With r²SCAN+SOC, we obtain for Ba3Sr2N2S2 (Cm) an energy of mixing from Sr5N2S2 and Ba5N2S2 in the C2/m structure of 16.21 meV/atom.